Compound & Case & Functional & Remark & Result \\
\hline
BPSG (Si$_{28}$B$_{6}$P$_{4}$O$_{75}$ model, Si:B:P = 14:3:2) & reaction P-O + HF → P-F + H-O of one molecule with one P-O bond, at one 1.57 Å bond picked as typical, with the attacked P bonded to 4 O, and the leaving O to 1 P and 1 Si at an angle of 134° to the bond, in the product & r2SCAN+rVV10 & the glass is a bond-switching model & P···O separation of the attacked centre and the leaving atom 2.99 Å; separation between the P under attack and the incoming molecule's F 1.55 Å; distance d(F–H) between the molecule's F and the H being transferred 4.13 Å; interatomic distance between the departing O and the migrating H 0.97 Å \\
phosphosilicate glass (PSG) with P:Si = 1:8 (Si$_{32}$P$_{4}$O$_{74}$ model) & reaction P-O + HCl → P-Cl + H-O of one molecule with one P-O bond, at one 1.58 Å bond picked for a low product, with the attacked P bonded to 4 O, and the leaving O to 1 P and 1 Si at an angle of 143° to the bond, with the molecule beside it, before it reacts & r2SCAN+rVV10 & the glass is a bond-switching model & P···O separation of the attacked centre and the leaving atom 1.56 Å; separation between the P under attack and the incoming molecule's Cl 3.63 Å; distance d(Cl–H) between the molecule's Cl and the H being transferred 1.36 Å; interatomic distance between the departing O and the migrating H 3.58 Å \\